Simulation summary

1. β-InGaO3: r²SCAN heat of formation -2.0 eV atom⁻¹
2. Li4SbS2Br3 (space group P21/m, monoclinic): r2SCAN+D4 magnetic moment 0.0 Bohr magnetons per atom